First-principles data

AgCuF$_{4}$ [P2$_{1}$] by HSE06 → mean altermagnetic splitting in HSE06 0.051 eV